| compound | space group | system | functional | PBEsol-calculated work of adhesion of the interface with (0001) sapphire [J/m2] |
|---|---|---|---|---|
| Zr2MoPd | Fm-3m | partner: sapphire(0001), face: (1 1 1) | PBEsol | 2.80 |